First-principles data

AsAuCs<sub>2</sub>I<sub>6</sub> in P4/mmm, P4/mmm order with 33% unlike pairs by PET-MAD-S 1.6 (machine-learned potential) -> energy relative to the Fm-3m ordering 7.891 meV atom⁻¹